| Formula | Symmetry | Case | Method | Remark | Result |
|---|---|---|---|---|---|
| intermetallic Rh2NiCu2Al5 | C2/m | - | LAK | - | density of electronic states g(E) within roughly 0.2 eV on either side of the Fermi level 0.287 states/eV per atom |
| intermetallic ScNi5 | P6/mmm | - | DFT (PBEsol) | - | density of electronic states g(E) within roughly 0.2 eV on either side of the Fermi level 0.971 states/eV per atom; spin polarization around the Fermi energy -33.75 %; highest spin moment of any atom 0.390 μB |
| hafnium titanium tantalum nitride Hf2Ti2TaN5 | Imm2 | - | DFT-LDA | - | density of electronic states g(E) within roughly 0.2 eV on either side of the Fermi level 0.414 states/eV per atom |
| calcium ruthenium niobium oxide Ca2RuNbO6 | I4/m | - | r2SCAN meta-GGA | - | density of electronic states g(E) within roughly 0.2 eV on either side of the Fermi level 0.298 states/eV per atom; spin polarization around the Fermi energy -99.78 %; highest spin moment of any atom 0.827 μB |
| Nb4CN3 | P-3m1 | +1.5% uniaxial strain along [0001] | DFT (PBEsol) | - | density of electronic states g(E) within roughly 0.2 eV on either side of the Fermi level 0.349 states/eV per atom; strain energy per atom 2.484 meV atom⁻¹; σ (uniaxial, tension positive) 4.993 GPa |
| palladium platinum nickel silicide Pd2PtNiSi4 | Pm | - | DFT-LDA | - | density of electronic states g(E) within roughly 0.2 eV on either side of the Fermi level 0.282 states/eV per atom |
| intermetallic PtSn4 | Ccce | -3.6% biaxial strain in (001), no Poisson relaxation | r2SCAN meta-GGA | - | density of electronic states g(E) within roughly 0.2 eV on either side of the Fermi level 0.259 states/eV per atom; strain energy per atom 36.59 meV atom⁻¹; mean in-plane stress σ∥ (positive = tensile) -7.557 GPa |
| Pb2BiTaO6 | P4/mmm | at 6 GPa | r2SCAN meta-GGA | - | density of electronic states g(E) within roughly 0.2 eV on either side of the Fermi level 0.190 states/eV per atom |
| nickel aluminum bismuth antimonide Ni6Al2BiSb | Pmm2 | - | r2SCAN meta-GGA | - | density of electronic states g(E) within roughly 0.2 eV on either side of the Fermi level 0.513 states/eV per atom |
| ordered Ru2Ge0.5Si0.5 | P-6m2 | 6 GPa | DFT (PBEsol) | - | density of electronic states g(E) within roughly 0.2 eV on either side of the Fermi level 1.398 states/eV per atom |
| Nb2CS | Pmc21 | at 4.5 GPa | DFT (PBEsol) | - | density of electronic states g(E) within roughly 0.2 eV on either side of the Fermi level 0.267 states/eV per atom |
| Sn5C3Ge2 | I-4m2 | 3 GPa | DFT (PBE) | - | density of electronic states g(E) within roughly 0.2 eV on either side of the Fermi level 0.149 states/eV per atom |
| Ti2NBr | Pmm2 | - | MS2 | - | density of electronic states g(E) within roughly 0.2 eV on either side of the Fermi level 0.504 states/eV per atom; mean magnitude of the group velocity on the Fermi surface 2.354 10⁵ m/s |
| Sc2TaSbN4 | P-6m2 | - | PW91 | - | density of electronic states g(E) within roughly 0.2 eV on either side of the Fermi level 0.220 states/eV per atom |
| ordered Nb0.5Ta0.5N | P-6m2 | - | WC | - | density of electronic states g(E) within roughly 0.2 eV on either side of the Fermi level 0.186 states/eV per atom; mean magnitude of the group velocity on the Fermi surface 4.684 10⁵ m/s |
| intermetallic NiRu | P4/mmm | - | DFT (PBE) | - | density of electronic states g(E) within roughly 0.2 eV on either side of the Fermi level 1.267 states/eV per atom; mean magnitude of the group velocity on the Fermi surface 4.037 10⁵ m/s |
| WGeSi | Cmcm | +2% equibiaxial strain in (010) | DFT (PBEsol) | doubtful | density of electronic states g(E) within roughly 0.2 eV on either side of the Fermi level 0.142 states/eV per atom |
| CuAl2-type Zr2Rh | - | -1.5% equibiaxial strain in (001) | PBEsol+SOC | - | density of electronic states g(E) within roughly 0.2 eV on either side of the Fermi level 1.270 states/eV per atom |
| intermetallic TaCoCuAl | P4mm | - | r2SCAN meta-GGA | - | density of electronic states g(E) within roughly 0.2 eV on either side of the Fermi level 0.608 states/eV per atom; mean magnitude of the group velocity on the Fermi surface 3.642 10⁵ m/s |
| potassium silver cobalt fluoride K2AgCoF6 | Fm-3m | +1% equibiaxial strain in (001) | DFT (PBEsol) | doubtful: the cells may differ in a second way, such as a distortion that only some of them made, so their differences needn't come from the stated change | density of electronic states g(E) within roughly 0.2 eV on either side of the Fermi level 0.946 states/eV per atom; spin polarization around the Fermi energy -70.86 %; highest spin moment of any atom 2.741 μB |
| IrAu3N | Pm-3m | on the lattice of IrCu3N | DFT (PBE) | - | density of electronic states g(E) within roughly 0.2 eV on either side of the Fermi level 0.424 states/eV per atom |
| intermetallic MoRh | R-3m | -1% equibiaxial strain in (0001) | r2SCAN meta-GGA | - | density of electronic states g(E) within roughly 0.2 eV on either side of the Fermi level 0.856 states/eV per atom; mean magnitude of the group velocity on the Fermi surface 6.333 10⁵ m/s |
| strontium zirconium niobium oxide Sr2ZrNbO6 | P4/mmm | 1.5 GPa | r2SCAN meta-GGA | - | density of electronic states g(E) within roughly 0.2 eV on either side of the Fermi level 0.216 states/eV per atom |
| CsCl-type ZnPd | - | - | DFT-LDA | - | density of electronic states g(E) within roughly 0.2 eV on either side of the Fermi level 0.397 states/eV per atom; mean magnitude of the group velocity on the Fermi surface 6.989 10⁵ m/s |
| silicon carbide | Imm2 | in the unit cell of GeC | r2SCAN+rVV10 | doubtful | density of electronic states g(E) within roughly 0.2 eV on either side of the Fermi level 0.147 states/eV per atom |
| EuMg2Bi2 | P-3m1 | +2.4% biaxial strain in the (0001) plane | r2SCAN meta-GGA | - | density of electronic states g(E) within roughly 0.2 eV on either side of the Fermi level 0.552 states/eV per atom; spin polarization around the Fermi energy 99.40 %; highest spin moment of any atom 6.594 μB |
| PbSiGe2 | R3m | - | DFT (PBE) | - | density of electronic states g(E) within roughly 0.2 eV on either side of the Fermi level 0.151 states/eV per atom; mean magnitude of the group velocity on the Fermi surface 6.007 10⁵ m/s |
| Cu3NbS2Te2 | Cmm2 | - | DFT (PBEsol) | doubtful | density of electronic states g(E) within roughly 0.2 eV on either side of the Fermi level 0.122 states/eV per atom |
| titanium tantalum niobium carbide TiTaNbC3 | I4mm | uniaxial strain ε = +0.5% along [110] | r2SCAN meta-GGA | - | density of electronic states g(E) within roughly 0.2 eV on either side of the Fermi level 0.316 states/eV per atom; strain energy per atom 0.491 meV atom⁻¹; σ (uniaxial, tension positive) 3.117 GPa |
| Ni4SiPd3 | Pm | in the unit cell of Ni4SiGe3 | DFT (PBEsol) | - | density of electronic states g(E) within roughly 0.2 eV on either side of the Fermi level 1.204 states/eV per atom; spin polarization around the Fermi energy -23.86 %; highest spin moment of any atom 0.361 μB |
| silver mercury oxide Ag2HgO2 | I4/mmm | - | DFT (PBEsol) | - | density of electronic states g(E) within roughly 0.2 eV on either side of the Fermi level 0.283 states/eV per atom |
| Ru3Ni2 | Immm | - | r2SCAN meta-GGA | - | density of electronic states g(E) within roughly 0.2 eV on either side of the Fermi level 1.344 states/eV per atom |